PBE0-D3(BJ)//ωB97X-D3(BJ) gives the gas-phase dissociative ionization e⁻ + GeMe2(OH)2 → GeMe(OH)2⁺ + CH3 + 2 e⁻ (remark: not checked against measurements) a reaction threshold energy from thermochemistry at 0 K of 10.26 eV.
B2GP-PLYP-D3(BJ)//ωB97X-D3(BJ) predicts that the ionizing electron–TiF4(PH3) collision in the gas phase that yields the TiF4 cation, a neutral PH3 fragment and 2 free electrons (remark: not checked against measurements) has a reaction threshold energy from thermochemistry at 0 K of 14.67 eV.
r²SCAN-D4//ωB97X-D3(BJ) gives the gas-phase dissociative ionization e⁻ + MgCl(OiPr) → MgCl⁺ + OiPr + 2 e⁻ (remark: not checked against measurements) a reaction threshold energy from thermochemistry at 0 K of 11.63 eV.
CCSD(T)//ωB97X-D3(BJ) gives ion-pair production in the gas phase (e + SnHCl → SnCl⁺ + H⁻ + e) (remark: not checked against measurements) a reaction threshold energy from thermochemistry at 0 K of 8.96 eV.
r²SCAN-D4//ωB97X-D3(BJ) gives the gas-phase dissociative electron attachment e⁻ + Ta(SiMe3)F4 → Ta(SiMe3)F3 + F⁻ (remark: not checked against measurements) a reaction threshold energy from thermochemistry at 0 K of 2.92 eV.
CCSD(T)//ωB97X-D3(BJ) predicts that the gas-phase dissociative electron attachment e⁻ + GeMe2Br2 → GeMeBr2⁻ + CH3 (remark: not checked against measurements) has a reaction threshold energy from thermochemistry at 0 K of 0.33 eV.
ωB97M-V//ωB97X-D3(BJ) predicts that loss of neutral O2CH on electron ionization of gas-phase Cu(O2CH) to leave Cu⁺ and 2 free electrons (remark: not checked against measurements) has a reaction threshold energy from thermochemistry at 0 K of 11.38 eV.
PBE0-D3(BJ)//ωB97X-D3(BJ) gives ion-pair production in the gas phase (e + AsOCl → AsO⁺ + Cl⁻ + e) (remark: not checked against measurements) a reaction threshold energy from thermochemistry at 0 K of 8.45 eV.
B2GP-PLYP-D3(BJ)//ωB97X-D3(BJ) gives dissociative electron capture by gaseous SnOI to give SnI + O⁻ (remark: not checked against measurements) a reaction threshold energy from thermochemistry at 0 K of 1.87 eV.
B2GP-PLYP-D3(BJ)//ωB97X-D3(BJ) predicts that ion-pair production in the gas phase (e + CrO2F2 → CrOF2⁺ + O⁻ + e) (remark: not checked against measurements; the double hybrid and the other functionals disagree) has a reaction threshold energy from thermochemistry at 0 K of 14.98 eV.
PBE0-D3(BJ)//ωB97X-D3(BJ) predicts that dissociative electron ionisation of an isolated SnH2Cl2 molecule giving neutral SnH2Cl, Cl⁺ and 2 outgoing electrons (remark: not checked against measurements) has a reaction threshold energy from thermochemistry at 0 K of 16.82 eV.
ωB97M-V//ωB97X-D3(BJ) gives ion-pair production in the gas phase (e + GeH2Br2 → GeHBr2⁺ + H⁻ + e) (remark: not checked against measurements) a reaction threshold energy from thermochemistry at 0 K of 10.48 eV.
CCSD(T)//ωB97X-D3(BJ) gives dissociative electron ionisation of an isolated AsOCl2 molecule giving neutral AsOCl, Cl⁺ and 2 outgoing electrons (remark: not checked against measurements) a reaction threshold energy from thermochemistry at 0 K of 14.04 eV.
B2GP-PLYP-D3(BJ)//ωB97X-D3(BJ) gives the gas-phase dissociative electron attachment e⁻ + Ta(tBu)F4 → Ta(tBu)F3⁻ + F (remark: not checked against measurements) a reaction threshold energy from thermochemistry at 0 K of 5.02 eV.
r²SCAN-D4//ωB97X-D3(BJ) predicts that the gas-phase DEA channel Mg(SiH3)Cl + e⁻ → MgCl⁻ + SiH3 (remark: not checked against measurements) has a reaction threshold energy from thermochemistry at 0 K of 0.94 eV.
ωB97M-V//ωB97X-D3(BJ) gives the gas-phase dissociative electron attachment e⁻ + 1-C4H8 → CH3CHCHCH2⁻ + H (parent molecule: 1-butene) (remark: not checked against measurements) a reaction threshold energy from thermochemistry at 0 K of 3.10 eV.